Q: What does PBE0 give for InB$_4$N$_5$ (space group Cm, No. 8)?
A: The theoretical E$_g$ is 4.24 eV.

Task: estimate the r²SCAN+SOC result for a neutral Pt vacancy (site 1 of 2) in Ba2Pt3 (space group C2/c) (30-atom cell, Ba-rich) (remark: doubtful: it includes the strain energy of another functional's geometry).
Answer: defect formation energy 0.41 eV

Task: estimate the PET-OMAD-S (machine-learned potential) result for Sn$_4$Ge$_3$C (space group Cm, No. 8) (remark: doubtful: the cell and its end members may not have kept one structure).
Answer: mixing energy relative to SnGe and SnC in the C2/m structure 111.8 meV/atom

Task: estimate the HSE12 result for a (001) thin film of ordered Sc$_{0.5}$Al$_{0.5}$N (film thickness ~8 Å, {100}-oriented with respect to the parent cubic axes, Ga in place of the outermost Sc).
Answer: theoretical E$_g$ 2.00 eV

Task: estimate the DFT (r2SCAN) result for Ir8In (space group I4/mmm).
Answer: mean density of states in a window of roughly ±0.4 eV centred on E$_F$ 1.092 states/eV per atom

Q: What does DFT (r2SCAN) give for zeta′-Au$_5$Sn (10-10) (thickness t = 7.4 Å) (remark: doubtful: it includes the strain energy of another functional's geometry)?
A: The surface energy per unit area is 0.80 J/m².

Task: estimate the DFT (r2SCAN) result for a Si-on-Ge substitution in LaTaGe (space group P4/nmm, No. 129) (site fraction 1/8).
Answer: a 4.076 Å, c lattice constant 8.444 Å, average distance from the dopant site to its 8 nearest neighbors 2.893 Å and volumetric strain based on volume per atom -0.158 %

Task: estimate the hybrid DFT (HSE06) result for Pb$_5$Sn$_2$S$_7$ (space group P-1, No. 2).
Answer: theoretical largest gap near E$_F$ 0.264 eV and theoretical HOMO-LUMO gap 0.264 eV

Q: What does DFT-PBEsol give for LaZrTe$_3$ (100) (space group C2/m, No. 12) (thickness t = 12.6 Å)?
A: The surface energy per unit area is 0.37 J/m².

Q: What does hybrid DFT (HSE06) give for KNa3Nb4O12 (space group Im-3m)?
A: The mass per unit volume is 4.550 g/cm3, the mean distance to the closest neighbouring atom is 2.133 Å, the a is 7.885 Å, the mean separation ⟨d⟩ between potassium and its 12 closest neighbors is 2.801 Å and the mean separation ⟨d⟩ between sodium and its 12 closest neighbors is 2.783 Å.

Task: estimate the hybrid DFT (HSE06) result for IrSbP (space group P2$_1$/c, No. 14).
Answer: mean separation ⟨d⟩ between iridium and its 7 closest neighbors 2.548 Å

Q: What does DFT (r2SCAN) give for Ba$_2$RhNi (11-20) (space group R3m, No. 160) (thickness t = 6.4 Å)?
A: The mean density of states in a window of roughly ±0.2 eV centred on E$_F$ is 0.824 states/eV per atom, the spin polarization near E$_F$ is -23.16 % and the largest local magnetic moment (spin contribution) is 0.306 Bohr magnetons.

Task: estimate the DFT-PBEsol result for a neutral Al-site vacancy (site 2 of 4) in TiAl$_7$ (space group C2/m, No. 12) (32-site supercell).
Answer: mean density of states in a window of roughly ±0.4 eV centred on E$_F$ 0.518 states/eV per atom

Q: What does SOGGA give for rock-salt CdO (001) (thickness t = 11.8 Å) (remark: doubtful)?
A: The workfunction is 4.88 eV.

Q: What does hybrid DFT (HSE06) give for P substituting for As (site 1 of 7) in In3Al4As7 (space group Cm) (1 in 21)?
A: The theoretical largest gap near E$_F$ is 1.481 eV and the theoretical HOMO-LUMO gap is 1.481 eV.

Q: What does DFT (r2SCAN) give for HfPd4Zn5 (space group P4/mmm)?
A: The ΔE$_f$ is -0.51 eV atom⁻¹.